hexagonal Co$_{3}$ZnGe$_{2}$ (P6/mmm) by MACE-MPA-0 (machine-learned potential) => lowest optical phonon at the zone centre (negative if imaginary) 92.05 cm⁻¹
rhombohedral CdAs$_{2}$PbO$_{6}$ (R3) by r²SCAN => lowest optical phonon at the zone centre (negative if imaginary) 57.57 cm⁻¹
cubic Rb$_{3}$SbSe$_{4}$ (I-43m) by BEEF-vdW => lowest optical phonon at the zone centre (negative if imaginary) 39.05 cm⁻¹
monoclinic Cu$_{3}$SrBa$_{2}$O$_{6}$ (C2/m) by r²SCAN => lowest optical phonon at the zone centre (negative if imaginary) 104.7 cm⁻¹
orthorhombic Bi$_{2}$Sc$_{4}$AsTe (Cmmm) by PET-OMat-S (machine-learned potential) => lowest optical phonon at the zone centre (negative if imaginary) 57.43 cm⁻¹
tetragonal IrMoTa$_{2}$ (P4/mmm), using the Ta$_{2}$MoCo cell parameters by PET-OMat-S (machine-learned potential) => lowest optical phonon at the zone centre (negative if imaginary) 109.5 cm⁻¹
rhombohedral Al$_{5}$In$_{2}$Sb$_{4}$As$_{3}$ (R3m) by HSE => lowest optical phonon at the zone centre (negative if imaginary) 28.90 cm⁻¹
tetragonal ordered Ge$_{0.75}$Sn$_{0.25}$Te (I-42m), using the Cd$_{3}$SnTe$_{4}$ cell parameters by PET-OMat-S (machine-learned potential) => lowest optical phonon at the zone centre (negative if imaginary) -50.84 cm⁻¹
monoclinic lutetium titanate (Lu$_{2}$Ti$_{2}$O$_{7}$) (C2/m), ε_[001] = +1.5%, uniaxial by r²SCAN => lowest optical phonon at the zone centre (negative if imaginary) 102.2 cm⁻¹
orthorhombic PdNi$_{2}$S$_{4}$ (Cmmm), under 6 GPa pressure by GGA-PBEsol => lowest optical phonon at the zone centre (negative if imaginary) 74.99 cm⁻¹
D0a Ni$_{3}$Nb, ε_[010] = -1%, uniaxial by GGA-PBEsol => lowest optical phonon at the zone centre (negative if imaginary) 143.8 cm⁻¹
orthorhombic AlGaB$_{2}$N$_{4}$ (Amm2) by r²SCAN => lowest optical phonon at the zone centre (negative if imaginary) 198.6 cm⁻¹, mean lattice thermal conductivity at 300 K 60.67 W/(m K), mean lattice thermal conductivity at 300 K with a single isotope of each element 63.96 W/(m K)